Calculated properties

We ran PBE on ordered Ga0.25Al0.75N (P3m1, #156) and found that its directionally averaged hole effective mass (harmonic mean) is 0.688 m_e.